Computed values

Hf3SnO8 (space group P-1) was studied in MS2 (remark: doubtful: it includes the strain energy of another functional's geometry), where its ΔH_f equals -3.23 eV atom⁻¹. Within RPBE, TiWAl2Ru2 (space group Imm2) (remark: doubtful: it includes the strain energy of another functional's geometry) is found to have a ΔH_f of -0.23 eV atom⁻¹. Within LDA, ZrSi5N8 (space group I-4) (remark: doubtful: it includes the strain energy of another functional's geometry) is found to have a ΔH_f of -1.49 eV atom⁻¹. Within rev-vdW-DF2, SnWS2Te2 (space group P3m1) is found to have an a-axis lattice constant of 3.246 angstrom, a c-axis lattice parameter of 15.51 angstrom, a density of 7.299 g/cm^3 and a mean nearest-neighbor separation of 2.841 angstrom. Within PET-OMat-S+D3(BJ) (machine-learned potential), Ge3Hf3N8 (space group Pm) is found to have a softest optical mode frequency at q = 0 (negative if unstable) of -31.52 cm⁻¹. Fe3CoPt4 (space group C2/m) was studied in PET-OMat-S (machine-learned potential), where its bulk modulus B equals 189 GPa. TaNbW2C4 (space group P2/m) ((100) biaxial strain, ε = +1%) was studied in PET-OMat-S (machine-learned potential), where its energy relative to the unstrained structure equals 3.475 meV atom⁻¹ and its mean biaxial stress (tension positive) equals 5.074 GPa. Within MACE-MPA-0+D3(BJ) (machine-learned potential), AgInPt3O8 (space group R3m) is found to have a ΔH_f of -0.78 eV atom⁻¹. MoW3S8 (space group R3m) ((0001) biaxial strain, ε = -0.75%) was studied in PBE+D3(BJ), where its mean atomic volume equals 17.1 Å3/atom. Within PBE, PZT 50/50 (space group Amm2) ((001) biaxial strain, ε = -1.5%) (remark: doubtful) is found to have a harmonic average of the effective mass of holes over crystal directions of 0.628 m0. SnSi2O6 (space group C2/c) was studied in PBEsol (remark: without LO-TO splitting), where its maximum zone-center phonon frequency (no LO-TO splitting) equals 1095 cm⁻¹. ScIn2YN4 (space group P3m1) was studied in GW (G0W0@PBEsol), where its theoretical direct band gap equals 1.320 eV. LuLaTe6 (space group Amm2) was studied in LDA, where its near-Fermi-level density of states (DOS, window half-width ≈ 0.2 eV) equals 0.255 states/eV per atom. Within MACE-MPA-0 (machine-learned potential), Bi2RuFeO6 (space group R3) ((0001) biaxial strain, ε = -0.8%) is found to have an energy relative to the unstrained structure of 1.011 meV atom⁻¹ and a mean biaxial stress (tension positive) of -1.617 GPa. Within PBEsol+D3, Ga2Al2P3As (space group Amm2) is found to have a theoretical direct band gap of 1.428 eV. Within PBE, K2AlBZrO6 (space group R3m) is found to have a mean atomic volume of 14.6 Å3/atom.